{"compound": "KDySe2", "space_group": "#166", "method": "r2SCAN+rVV10", "closest Dy–Se contact distance [Å]": 2.87, "closest K–Se contact distance [Å]": 3.27}
{"compound": "MnSeAt", "space_group": "Pmmn", "method": "r2SCAN+rVV10", "closest Mn–Se contact distance [Å]": 2.56, "closest Mn–At contact distance [Å]": 2.85}
{"compound": "Sc5HfRh4", "space_group": "#123", "method": "r²SCAN", "closest Sc–Rh contact distance [Å]": 2.78, "closest Sc–Hf contact distance [Å]": 3.18}
{"compound": "BaCrPu2N4", "space_group": "Cmcm", "method": "r²SCAN", "closest Cr–N contact distance [Å]": 1.86, "closest Pu–N contact distance [Å]": 2.33, "closest Ba–N contact distance [Å]": 2.95}
{"compound": "Li2MgNiF6", "space_group": "R3", "method": "r2SCAN+U", "closest Li–F contact distance [Å]": 1.91, "closest Mg–F contact distance [Å]": 1.96, "closest Ni–F contact distance [Å]": 2.00}
{"compound": "Ca4PtN", "space_group": "#15", "method": "r²SCAN", "closest Ca–N contact distance [Å]": 2.40, "closest Ca–Pt contact distance [Å]": 2.85}
{"compound": "LiTlCuF6", "space_group": "#15", "method": "r2SCAN+U", "closest Cu–F contact distance [Å]": 1.89, "closest Li–F contact distance [Å]": 1.96, "closest Tl–F contact distance [Å]": 2.15}
{"compound": "Nb6Mo5Si", "space_group": "#71", "method": "r²SCAN", "closest Nb–Mo contact distance [Å]": 2.73, "closest Nb–Si contact distance [Å]": 2.80}